Simulation summary

Q: What does r²SCAN give for the ordered CoGe0.25Si1.75 (110) surface (P-43m) (nonmagnetic calculation)?
A: The γ_surf is 1.79 J/m².